First-principles data

Compound	Symmetry	Theory	net spin moment [μB per atom]
ZrAu2	I4/mmm	r2SCAN+rVV10	0.0
Hf₂Pb₂B	P3̄m1	r2SCAN	0.2
CsRu2P2	I4/mmm	PBE	0.0
InAlO2	I-42d	HSE06	0.0
SrHf₂Pd₂	I4/mmm	r2SCAN	0.0